PBEsol run on MgZrPd [P-62m] finished: D(E) averaged from about 0.2 eV below to about 0.2 eV above EF = 0.839 states/eV per atom, modulus of rigidity (Hill average) = 27.08 GPa, Hill-averaged Young's modulus = 75.07 GPa, stiffness matrix element C11 = 144.8 GPa, stiffness matrix element C12 = 94.96 GPa, stiffness matrix element C13 = 101.0 GPa
r2SCAN run on LaCuPb [P63mc], biaxially strained by +1.5% in the (10-10) plane finished: D(E) averaged from about 0.2 eV below to about 0.2 eV above EF = 0.213 states/eV per atom, strain energy per atom = 3.818 meV/atom, mean in-plane stress σ∥ (positive = tensile) = 1.557 GPa
LDA run on KAsTe3 [Immm] finished: D(E) averaged from about 0.2 eV below to about 0.2 eV above EF = 0.536 states/eV per atom
HISS run on Ni5PdGe3 [Amm2] (remark: doubtful: it relaxed to a cell whose proportions differ from the given one's by over 8%) finished: D(E) averaged from about 0.2 eV below to about 0.2 eV above EF = 0.172 states/eV per atom
r2SCAN run on Nb3CoBi [P21/m] finished: D(E) averaged from about 0.2 eV below to about 0.2 eV above EF = 0.673 states/eV per atom
rev-vdW-DF2 run on As2Te5 [C2/m] finished: D(E) averaged from about 0.2 eV below to about 0.2 eV above EF = 0.138 states/eV per atom
OFR2 run on Zn3SnO [Pm-3m] finished: D(E) averaged from about 0.2 eV below to about 0.2 eV above EF = 0.395 states/eV per atom
optPBE-vdW run on La3RuSn [Pm-3m], at 1 gigapascals finished: D(E) averaged from about 0.2 eV below to about 0.2 eV above EF = 0.589 states/eV per atom